Calculated properties

When a Hf substitutional on Zr (HfZr) (10-fold site) in Zr$_{2}$CuSi$_{4}$ [Cmcm, #63] (doped with 12.5% hafnium) is calculated with HSEsol, the density of states within about 0.4 eV of the Fermi level is 0.204 states/eV per atom.
We ran DFT (PBEsol) on a Sn substitutional on Ni (SnNi) in L12 Ni$_{3}$In (substitution level 1/24) and found that its density of states within about 0.4 eV of the Fermi level is 1.163 states/eV per atom, its spin polarisation near the Fermi level is -1.31 % and its largest spin moment on one atom is 0.027 μB.
We ran hybrid DFT (HSE06) on a vanadium substitutional on W in W$_{4}$Mo$_{5}$ [I4/mmm, #139] (doped with 8.33% vanadium) and found that its density of states within about 0.4 eV of the Fermi level is 0.442 states/eV per atom.
When neutral W on the Ru site (WRu) in WRuCo$_{2}$ [P4/mmm, #123] (32-atom simulation cell) is calculated with hybrid DFT (HSE06), the density of states within about 0.4 eV of the Fermi level is 0.372 states/eV per atom.
We ran DFT (PBEsol) on a neutral La-on-Sr antisite in Sr3LaFe4O12 [Im-3m] (40-atom cell) and found that its density of states within about 0.4 eV of the Fermi level is 0.330 states/eV per atom, its net spin moment of the cell is 26.59 μB and its largest spin moment on one atom is 2.697 μB.
We ran hybrid DFT (HSE06) on the (100) facet of PtIn$_{5}$ [P2$_{1}$/m, #11] (12.5 Å thin film) and found that its density of states within about 0.4 eV of the Fermi level is 0.344 states/eV per atom.
We ran DFT (r2SCAN) on Mn3Cr5Fe3Si5 [R3m] (remark: doubtful) and found that its density of states within about 0.4 eV of the Fermi level is 0.422 states/eV per atom, its spin polarisation near the Fermi level is -75.54 % and its largest spin moment on one atom is 3.236 μB.
When YMo$_{2}$W$_{2}$Cu$_{3}$O$_{12}$ [C2/m, #12] is calculated with DFT (PBEsol), the density of states within about 0.4 eV of the Fermi level is 0.477 states/eV per atom and the spin polarisation near the Fermi level is 6.81 %.